Simulation summary

According to GGA-PBE, the (10-10) surface of KBiS2 [R-3m] (10.8 Å film) has a work function Φ of 4.4 eV. According to GGA-PBEsol, a neutral chlorine self-interstitial in vacancy-ordered double perovskite Rb$_2$TeCl$_6$ [Fm-3m, No. 225] (36-atom cell) has a total spin moment per cell of 1 μB and a largest on-site spin moment of 0.364 μB. At the PET-MAD-S 1.6+D3(BJ) (machine-learned potential) level, InAl$_2$BP$_4$ (11-20) [P3m1, No. 156] (9.4 Å film) shows a γ$_{surf}$ of 0.6 J/m². According to revPBE, neutral antimony on the gallium site in GaBSb$_2$ [R3m, No. 160] (28-atom cell, from the pure elements) (remark: doubtful: it includes the strain energy of another functional's geometry) has a formation energy of 2.4 eV. At the HSE06@PBE level, CsICl$_2$ (10-10) [R-3m, No. 166] (5.4 Å film) shows a calculated band gap E$_g$ of 3.2 eV. At the rev-vdW-DF2 level, neutral tin on the silicon site (site 2 of 2) in HfSnSi$_2$O$_8$ [I-4m2, No. 119] (36-atom cell) shows a calculated largest energy gap near the Fermi level of 2.308 eV and a calculated highest occupied to lowest unoccupied eigenvalue gap of 2.308 eV. According to DFT-LDA, phosphorus replacing carbon in Al$_2$CS [R3m, No. 160] (under -2% of biaxial strain in the (0001) plane (on the ordered crystal's own axes), 1 in 7) has an energy of substitution of -0.6 eV. According to r²SCAN, YScPb (100) [I4/mmm, No. 139] (4.5 Å film) has a work function Φ of 3.4 eV.